First-principles data

* alpha-Al2O3 in R-3c, Fe on Al's site, net spin 4 μB at charge +1 and 5 μB at charge 0, in a metastable form at charge +1: HSE (remark: the carrier changes its orbital on the way; such barriers missed their lab check, and real ones can be far lower) Marcus hole-capture barrier, q = 0 0.01 eV
* Be-Ge co-doped wurtzite AlN with 12.5% Be and 12.5% Ge on the cation sites, stress-free, one quasi-random Al36Be6Ge6N48 cell: DFT-LDA (remark: the same calculation in r2SCAN+rVV10 missed its lab check) k_t² 5.9 %
* clean a-HfO$_2$, reaction Hf* + NbCl5(g) → [1 Nb in Hf's place, with 1 Cl adsorbed]* + HfCl4(g) at a top Hf atom (originally bonded to 5 O), 1.19 nm² cell: HSE06-D3(BJ)//r2SCAN+rVV10 (remark: not checked against measurements; one patch of a glass that a learned potential made) conversion reaction energy -1.51 eV
* gas-phase dissociative ionization e⁻ + Rh(CO)(CNMe) → Rh(CNMe)⁺ + CO + 2 e⁻, CNMe: methyl isocyanide: PBE0-D3(BJ)//ωB97X-D3(BJ) (remark: not checked against measurements) reaction threshold energy from thermochemistry at 0 K 8.43 eV
* carbon in Fd$\bar{3}$m, point defect Fe$_\text{i}$, neutral, 2 unpaired electrons: r2SCAN + T-matrix and Boltzmann transport (remark: this method missed its lab check; leaves out scattering by the defect's spin or reorientation) lattice thermal conductivity (LTC) with 1 × 10^17 defects/cm^3 at T = 300 K 2310 W m⁻¹ K⁻¹, k$_L$ (300 K, defect conc. 1e18 cm⁻³) 2080 W m⁻¹ K⁻¹, lattice thermal conductivity κ$_l$ (300 K, 1e19 defects/cm³) 1230 W m⁻¹ K⁻¹, phonon thermal conductivity at 300 K and a defect density of 1 × 10²⁰ cm⁻³ 406 W m⁻¹ K⁻¹
* clean W(110) surface after addition of 1.2 F/nm², recoil ejection of F from the surface, kick along the outward normal to the F atom, which has 2 F-W bonds to the surface and is outermost, 0.85 nm² cell at 0 K: r2SCAN molecular dynamics (remark: this method missed its lab check on differences between elements' cohesive energies; the fragment may still share charge with the slab where its flight was stopped; from the kinematics of one elastic head-on hit from behind, so not a sputtering threshold) incident He ion energy E$_i$ at which T$_{max}$ reaches the recoil threshold 8.97 eV, incident Ne ion energy E$_i$ at which T$_{max}$ reaches the recoil threshold 5.16 eV, incident Ar ion energy E$_i$ at which T$_{max}$ reaches the recoil threshold 5.91 eV, incident Kr ion energy E$_i$ at which T$_{max}$ reaches the recoil threshold 8.56 eV, incident Xe ion energy E$_i$ at which T$_{max}$ reaches the recoil threshold 11.7 eV, electron beam energy at the knock-on threshold 42.9 keV
* amorphous SiO2 with 4.1 OH per nm², reaction [C6H4N3]* + HfCp(NMe2)3 → NMe2* + [C6H4N3]Hf(C5H5)(NMe2)2 (HfCp(NMe2)3 = (cyclopentadienyl)tris(dimethylamido)hafnium) at a full inhibitor layer of benzotriazole (bound by benzotriazole + OH* → C6H4N3* + H2O; 2.1 per nm²), less one molecule per cell,, 1.45 nm² cell, gas at 10 Pa: transition-state theory on optB88-vdW//r2SCAN+rVV10 (remark: not checked against measurements; an unconfirmed saddle; one patch of a glass that a learned potential made; the reference layer relaxed to a lower form; the slab has a lower form; with estimated vibrations) log k (base 10, k in s⁻¹) for the surface reaction from the adsorbed state at 250 °C 0.9
* Ru in P63/mmc, cleavage through a sheet of interstitial C in the (0001) plane, 3.95 C per nm² or 1 per 4 primitive cells of the plane, neutral cell, cut between atomic planes 2.13 Å apart: r²SCAN (remark: not checked against measurements) change in the work of rigid separation from the pure host value, per carbon atom -0.77 eV, critical cleavage stress σ$_c$ for rigid separation 40.4 GPa, relative change in peak traction with respect to the pure crystal 2.0 %
* HfZrO4 in Pc, Ta on Hf's site, an ordered alloy, in its lowest form at each charge: DD-r2SCAN (remark: the supercell may bias an open shell's anisotropy; not checked against measurements) dE_f/dε for biaxial strain in the (001) plane, tension positive, q = 0 39 meV/%, ∂E$_{form}$/∂ε for [100] uniaxial loading with free lateral relaxation, tensile strain positive, charge 0 17 meV/%
* interstitial H near the interface of amorphous Hf0.5Zr0.5O2 on amorphous SiO2, 4.5 Å into the amorphous Hf0.5Zr0.5O2 from interface 1, bonded to 1 O at charge +2, bonded to 1 Hf + 1 Zr at charge -2, Fermi level at the VBM of amorphous Hf0.5Zr0.5O2, against H2 molecules: HISS (remark: one site in one model; not checked against measurements) formation energy of the +2 charge state -4.87 eV, formation energy of the +1 charge state -4.25 eV, formation energy of the -2 charge state 10.67 eV
* a 4-atom Rh cluster on bare AlN(10-10), unreacted with the surface: GGA-PBEsol (remark: the same calculation in r2SCAN+rVV10 missed its lab check; a larger cell may hold a lower, longer shape) energy of the heaped or upright form less the flat-lying form 0.32 eV
* zinc blende GaN with Nd on 33.3% of the cation sites, stress-free, one quasi-random Ga32Nd16N48 cell: r2SCAN+rVV10 (remark: not checked against measurements; sensitive to the k-mesh or electronic state) relative energy (wurtzite phase = 0) 51.5 meV per formula unit
* single Pd atom on freestanding 1H-MoSe$_2$ monolayer with one Se vacancy in the top Se layer: RPBE on r2SCAN+rVV10 geometries (remark: the same calculation in r2SCAN+rVV10 missed its lab check) E$_{sheet}$ + E$_{free}$ atom − E$_{sheet}$+atom at the most stable site 3.27 eV, E$_{TS}$ − E$_{free}$ atom for penetration through the sheet 1.68 eV, most favorable site energy, adatom on the perfect sheet as reference -1.88 eV, energy change from an adatom on the pristine sheet to the transition state for crossing the sheet 3.07 eV
* beta-gallium oxide, C$_\text{O}$–H$_\text{i}$, charge +1, at a 3-fold site of O, C1 symmetry, local vibrational mode: the 2nd highest of 4, a bend or wag of H across its bond to O: r²SCAN harmonic frequency shift on replacing the defect's hydrogen with deuterium -376.5 cm⁻¹, harmonic isotopic frequency ratio ω_H/ω$_D$ (D substituted for the H atom of the defect) 1.382, change in harmonic vibrational frequency on ¹⁸O labelling of one ¹⁶O lying 1.04 Å from the H of the defect -1.9 cm⁻¹
* wurtzite-type GaN with yttrium substituted on 33.3% of the cation sites, (0001) film at +1% biaxial strain, one quasi-random Ga32Y16N48 cell: DFT-LDA (remark: not checked against measurements) k_t² 13.7 %
* ditantalum silicide in I4/mcm, site-exchange disorder, long-range order parameter 0.74, where 1 is ordered and 0 random: LDA on PBEsol geometries N(E$_F$) 0.61 states/(eV atom), energy per atom relative to the perfect crystal 0.244 eV/atom
* H-saturated Si$_{0.5}$Ge$_{0.5}$(100)-(2×1) with one H per dimerized surface atom, band of the bend of GeH bonded to two Ge and Si (2 modes per cell) at the reacting site before the step Si-H* + Hf(NMe2)4 → Si-Hf(NMe2)3* + HNMe2, 1.2 nm² cell: GGA-PBEsol (remark: not checked against measurements; one random arrangement of the alloy) infrared intensity per cell for polarization perpendicular to the surface 0.2 km/mol
* wurtzite AlN with Zn on 12.5% of the cation sites and W on 4.17% of the cation sites, stress-free, one quasi-random Al40Zn6W2N48 cell, single domain: r2SCAN+rVV10 (remark: this method missed its lab check) piezoelectric strain coefficient d$_{33}$ 6.6 pm/V, piezoelectric strain coefficient d$_{31}$ -2.6 pm/V, piezoelectric strain coefficient d$_{15}$ -2.8 pm/V, film piezoelectric modulus d33,f under substrate clamping, along c 4.83 pm/V
* amorphous SiCN:H with a hydrogen content of 21 at.% (simulation cell Si$_{46}$N$_{32}$C$_{26}$H$_{28}$), reaction Si-C + HF → Si-F + H-C of one molecule with one Si-C bond, at one 1.88 Å bond picked as typical, with the attacked Si bonded to 4 C, and the leaving C to 1 H and 3 Si at angles of 92°, 113° and 137° to the bond, in the product: r2SCAN+rVV10 (remark: the glass is a bond-switching model) partial charge of the attacked silicon from Bader analysis 2.77 e, Bader effective charge of the departing C atom -1.42 e, Bader effective charge of the F atom originating from the molecule -0.89 e, net Bader charge on the transferring H 0.11 e
* the gas-phase ion-pair formation e⁻ + CF3CH=CHF → CF3CHCH⁺ + F⁻ + e⁻, parent molecule: (E)-1,3,3,3-tetrafluoropropene: PBE0-D3(BJ)//ωB97X-D3(BJ) (remark: not checked against measurements) reaction threshold energy from thermochemistry at 0 K 11.36 eV
* splitting of surface-bound Ta(NH$_3$)Cl$_3$ into surface-bound TaCl$_3$ and NH$_3$ on the nitrogen-terminated (10$\bar{1}$1) face of the epsilon phase of TaN: rev-vdW-DF2 (remark: this method puts whole depositions too far uphill) reaction energy relative to isolated adsorbed species, without coadsorbate interactions -0.46 eV
* low-density amorphous structure of InGaZnO$_4$ at 5.24 grams per cubic centimetre, O atom (bonded to 2 Ga and 1 Zn at 1.81 to 1.96 Å), defect-free, quenched sample 6: LAK on r2SCAN geometries (remark: such values missed their lab check; a learned potential made the glass) ¹⁷O C_Q 5.08 MHz
* the aqueous cleavage of the Sc-O bond of Sc(OH)2(H2O)-OSc(OH)2(H2O) (a cluster model of Sc2O3) by HF2⁻, 3 further explicit waters, etchant at 1 mol/L, an alternative to the lowest path found, a path on which the metal first binds the new group: ωB97M-V/SMD//B3LYP-D4 (remark: this method missed its lab check; the metal has fewer neighbors than in many solids, so may react far more easily than its film; the metal may hold too few waters; ωB97M-V's barriers on metals are below measured ones; forms with a further bridge, which can be much lower, were left out) Δ‡G at 25 °C (greatest increase from the reactants or any preceding local minimum) 56.8 kJ mol⁻¹
* gas-phase ion-pair formation e⁻ + Zn(allyl)Cl → Zn(allyl)⁺ + Cl⁻ + e⁻: ωB97M-V//ωB97X-D3(BJ) (remark: not checked against measurements) reaction threshold energy from thermochemistry at 0 K 8.00 eV
* the gas-phase reaction SiH(CH3)3 → Si(CH3)2 + CH4: r2SCAN-D4//PBE0-D3(BJ) (remark: not checked against measurements) ΔH$_{rxn}$ at 298 K 234.9 kJ mol⁻¹
* a C dangling bond (backed by three Si) near the interface of SiO2 on the polar faces of 4H-SiC, 0.8 Å into the 4H-SiC from interface 2, the C face, (000-1), of 4H-SiC against SiO2, total charge 0, reaction: C-H + H′2 → C-H′ + HH′: r2SCAN + transition-state theory with a kT/h prefactor (remark: one path at one site in one model; the same calculation in HSE06 missed its lab check) log10 k$_f$ (k$_f$ in s⁻¹, ZPE-corrected) at 125 °C -32.1, log10 k$_f$ (k$_f$ in s⁻¹, ZPE-corrected) at 400 °C -13.5, zero-point-corrected log10 of the reverse reaction rate in s⁻¹ at 125 °C -32.2, zero-point-corrected log10 of the reverse reaction rate in s⁻¹ at 400 °C -13.5
* hydrogen at an interstitial site near the junction of orthorhombic-phase Hf$_{0.5}$Zr$_{0.5}$O$_2$(100) and amorphous Al$_2$O$_3$, 2.5 Å into the amorphous Al2O3 from interface 2, bonded to 1 O at charge +1, bonded to 2 Al at charge -1: TASK (remark: one site in one model; shallow levels aren't counted) stable charge state with the Fermi level at the VBM of orthorhombic Hf$_{0.5}$Zr$_{0.5}$O$_2$ 1 e, favoured charge state with the Fermi level at the conduction band edge of orthorhombic Hf$_{0.5}$Zr$_{0.5}$O$_2$ -1 e
* gaseous BBrI, name: bromoiodoboron: ωB97M-V without VV10//ωB97X-D3(BJ) permanent dipole moment (PDM) 0.48 D
* amorphous Si3N4 with 4.3 F and 4.3 NH per nm², reaction HfCp(NMe2)3 → Hf(C5H5)(NMe2)2* + NMe2* (opening one of the surface's Si-N bonds; HfCp(NMe2)3 = (cyclopentadienyl)tris(dimethylamido)hafnium), 1.16 nm² cell: HSE06-D3(BJ)//r2SCAN+rVV10 (remark: r2SCAN+rVV10 missed its lab check on barriers; a higher saddle may lie on the way; crowded by its periodic images; its edge-sharing tetrahedra may be unusually reactive; one patch of a glass that a learned potential made; the saddle covers only part of the step; the slab has a lower form) apparent activation energy relative to the separated reactants -0.89 eV
* solid Si3O2Cl8 (SMILES Cl[Si](Cl)(Cl)O[Si](Cl)(Cl)O[Si](Cl)(Cl)Cl), molecular crystal, space group Pnma, 4 formula units per primitive cell: rev-vdW-DF2 (remark: this method missed its lab check on differences between like compounds; probably too high, as the crystal has no thermal expansion or disorder; a very soft mode may overstate the entropy and pressure) entropy change on sublimation at 298 K and 1 bar 220 J/(mol K)
* copper in Fm$\bar{3}$m, open ledge with line direction [11$\bar{2}$] on the (111)-oriented surface, unreconstructed, one layer high, from the vicinal (465) surface with terraces 12.6 Å wide, for the Cu atom with 11 neighbours within 3.03 Å: GGA-PBEsol displacement Δz from the ideal bulk site along the outward normal of the vicinal surface 0.04 angstrom, average bond length change relative to bulk -0.1 %, ε$_d$ − E$_F$ (occupied states only) -2.81 eV
* the gas-phase dissociative electron attachment e⁻ + SiH3(SMe) → SiH2(SMe) + H⁻: ωB97M-V//ωB97X-D3(BJ) (remark: not checked against measurements) reaction threshold energy from thermochemistry at 0 K 3.06 eV